{"formula": "ZB gallium monoarsenide", "case": "Pd incorporated on the Ga sublattice (Pd(Ga)), charge -1, spin 1, about C3v symmetry, nucleus: As with 4 Ga at 2.44 to 2.45 Å, 6.25 Å from the atom with the most spin, mean of 3 alike", "xc": "r²SCAN on HSE06 geometries", "remark": "the ground state is unsure; sensitive to the k-mesh; the isotropic part lacks core polarization; in a test radical the isotropic part was over 25% off the all-electron value", "A_iso(⁷⁵As) [MHz]": 10.5, "⁷⁵As anisotropic hyperfine constant b (A∥ = a + 2b) [MHz]": 2.73}